DFT results

## uranium palladium arsenide UPdAs (No. 12)
DFT-r2SCAN results
density ρ: 11.12 g/cm³
cohesive energy (E_coh): 5.05 eV atom⁻¹
DOS(EF): 0.512 per eV per atom

## lithium ytterbium arsenide LiYbAs (No. 189)
DFT-r2SCAN results
net spin moment: 0.0 μ_B/atom